L12 FeNi3 (Pm-3m)
functional: r²SCAN
states at the Fermi level: 0.61 per eV per atom

Ga6 Ir1 La1 (P4/mmm)
functional: r²SCAN
states at the Fermi level: 0.34 per eV per atom

Ga6 Sc1 Zr1 (P4/mmm)
functional: r²SCAN
states at the Fermi level: 0.29 per eV per atom

Au12 Ca1 In6 (R-3)
functional: r²SCAN
states at the Fermi level: 0.31 per eV per atom

Rh3Zn2Ge2 (R-3m)
functional: r²SCAN
states at the Fermi level: 0.47 per eV per atom

Pt5Be4Zn (P4/mmm)
functional: r²SCAN
states at the Fermi level: 0.15 per eV per atom

Co7 Sn6 Ti4 (R-3m)
functional: r²SCAN
states at the Fermi level: 0.44 per eV per atom

Sc2IrCuIn4 (Amm2)
functional: r²SCAN
states at the Fermi level: 0.39 per eV per atom